According to DFT-PBEsol, an Al<sub>Zn</sub> center in tetragonal PbZnO<sub>2</sub> [No. 129] (12.5% Al-doped, at a (001) biaxial strain of +2% (ordered structure's axes)) has a lattice constant a of 4.060 Å, a lattice constant c of 8.787 Å, a mean distance from the doped site to its 4 nearest neighbours of 1.860 Å and a change in volume per atom of 0.554 %.